{"compound": "hexagonal Li3Ga2N3", "space_group": "P63mc", "method": "CAM-B3LYP", "calculated band gap by CAM-B3LYP [eV]": 5.22}